DFT results

With HSE06-D3(BJ)//r²SCAN+rVV10, we obtain for the reaction Hf* + 4 F* + SiCl4(g) → Hf vacancy + HfF3Cl(g) + SiFCl3(g) at a top Hf atom (originally bonded to 6 F) on amorphous HfF$_{4}$ (1.39 nm² surface cell) (remark: r2SCAN+rVV10 missed its lab check on which materials etch; one site of one small amorphous model) an overall energy of reaction per atom etched of 2.41 eV. Calculations on the gas-phase reaction TaCl5 → TaCl4 + Cl with CCSD(T)//PBE0-D3(BJ) yield a bond dissociation enthalpy at 298 K of 346.9 kJ mol⁻¹. With HSE06 on r²SCAN geometries, we obtain for a Ga atom (bonded to 5 O at 1.88 to 2.03 Å) in amorphous phase of In-Ga-Zn-O with 2:3:1 cation stoichiometry (defect-free, melt-quenched sample 1) (remark: such values missed their lab check; a learned potential made the glass; the sign means little, as η is near 1) a ⁷¹Ga NMR quadrupolar coupling parameter C_Q of 11.3 MHz. Calculations on H2 adsorbed on a full inhibitor layer of methanesulfonic acid (bound by MeSO3H + OH* → CH3SO3* + H2O; 0.7 per nm²) on methylated a-SiO$_{2}$ (SiOCH model) with 2.8 Si-CH$_{3}$ and 1.4 OH per nm² (in-plane cell area 1.45 nm², pressure of the gas 10 Pa) with transition-state theory on rev-vdW-DF2//r²SCAN+rVV10 (remark: r2SCAN+rVV10 missed its lab check on layers' densities and losses; one patch of a glass that a learned potential made; the slab may have a lower form) yield a lg θ$_{eq}$ for molecular adsorption at 250 °C, with no reactions considered of -6.7. Calculations on the Σ11 (77$\bar{1}$)/($\bar{5}$$\bar{5}$7) ATGB (tilt axis [1$\bar{1}$0]) in fcc-Cu with DFT-r2SCAN (remark: not checked against measurements; a lower structure may exist; the work of separation may be too high; may not be converged; may depend on the cell's size) yield a W$_{sep}$ (work of separation) of 2.88 J/m^2. Calculations on the reaction Ru(EtCp)2 → C14H17Ru* + H* (dissociative adsorption) on clean (111) surface of Ir (1.02 nm² surface cell) with RPBE//r²SCAN+rVV10 (remark: not checked against measurements; other bonds change too) yield an energy change on going from the separated reactants to the product of 1.52 eV. Calculations on a Zn atom (with a share of the trapped electrons; neighbours O at 1.85 and 2.05 Å; nearest metal In at 2.53 Å; 2.18 Å from the defect) at an O vacancy (charge 0; the missing O was bonded to 1 In and 2 Zn; nearest metals In at 2.0 Å, Zn at 2.2 Å, Zn at 2.6 Å, Ga at 3.1 Å and Ga at 3.3 Å) in low-density a-InGaZnO$_{4}$ model with ρ = 4.75 g·cm⁻³ with HSE06 ΔSCF on r²SCAN geometries (remark: not checked against measurements; a learned potential made the glass; includes a lasting rearrangement of the glass) yield a Zn 2p BE shift vs. mean Zn BE of the defect-free film of 0.35 eV. Calculations on CaAuGa [Pnma] (r2SCAN-optimized geometry with lattice parameters b < a < c) with DFT-HSE06 yield a Sharvin conductance per unit area through the (001) plane of 0.430 ×10¹⁵ S/m², a Sharvin conductance per unit area through the (100) plane of 0.299 ×10¹⁵ S/m², a Sharvin conductance per unit area through the (010) plane of 0.426 ×10¹⁵ S/m², a Sharvin conductance per unit area through the (110) plane of 0.390 ×10¹⁵ S/m², a Sharvin conductance per unit area through the (101) plane of 0.390 ×10¹⁵ S/m² and a Sharvin conductance per unit area through the (011) plane of 0.450 ×10¹⁵ S/m².